Compound & Theory & Remark & Ideal work of separation [J/m^2] \\
\hline
the Σ3 (22-1)/(001)[1-10] asymmetric tilt grain boundary in rock-salt ZrN & PBEsol & not checked against measurements; a lower structure may exist; the cut leaves faces that lie above the crystal's plain ones & 2.91 \\
Σ5 (430)/(100)[001] asymmetric tilt grain boundary in bcc Mo & RPBE & not checked against measurements & 3.93 \\
Σ75 (7-51)[11-2] symmetric tilt grain boundary in fcc Al & PBEsol & not checked against measurements & 1.93 \\
the (20-23)[1-210] symmetric tilt grain boundary in hcp Ru & PBEsol & not checked against measurements & 5.22 \\